At the PBE0-D3(BJ)/SMD//B3LYP-D4 level, the aqueous oxidation of the Ga-Sb bond of Ga(OH)2(H2O)-SbH2 (a cluster model of GaSb) by Br2 (3 further explicit waters, etchant at 1 mol/L, an alternative to the lowest path found, one-step oxidation) (remark: this method missed its lab check; the metal has fewer neighbors than in many solids, so may react far more easily than its film; the metal may hold too few waters; ωB97M-V's barriers on metals are below measured ones) shows a maximum Gibbs energy rise from the reactants or any minimum to a later transition state at 25 °C of 1.5 kJ mol⁻¹.

At the HSE06 level, a Mn(Si) center in sinoite (Si2N2O) (charge -2, spin 5/2, about C1 symmetry, nucleus: Si with 3 N at 1.64 to 1.75 Å and 1 O at 1.65 Å, 3.01 Å from the atom with the most spin, mean of 2 alike) (remark: the isotropic part lacks core polarization) shows a ²⁹Si isotropic hyperfine coupling constant of -2.87 MHz and a b(²⁹Si) (A∥ = a + 2b) of -0.50 MHz.

According to r2SCAN+rVV10, the band of the bend of CH bonded to two C and Hf (mixed with the C-C stretch of CH bonded to two C and Hf; the 3rd highest in wavenumber of 6 such; 4 modes per cell) at the reacting site before the step O-Hf(C5H5)2Cl* + H2O → O-Hf(C5H5)2(OH)* + HCl (earlier: HfCp2Cl2 binds at O-H and loses Cl as HCl) on α-cristobalite SiO2(101) with 4.9 single silanols per nm² (1.6 nm² cell) has a contrib. of named motion to band of 80 %.

At the HSE06 level, the (H(i)–S(As)) defect complex in GaAs (charge +1, spin 1/2, about C3v symmetry, nucleus: As with 4 Ga at 2.42 to 2.45 Å, 4.57 Å from the atom with the most spin, mean of 3 alike) (remark: this charge is never the stable one) shows a quadrupole coupling constant e²qQ/h of ⁷⁵As of 8.29 MHz, an EFG asymmetry parameter η of 0.66, a site spin magnetisation (Voronoi-cell integration) of 0.040 electrons, a spin-up minus spin-down s occupation in the atom's PAW sphere of 0.001 electrons, an atomic p spin population ρ_p (PAW sphere) of 0.018 electrons and an atomic d spin population ρ_d (PAW sphere) of 0.001 electrons.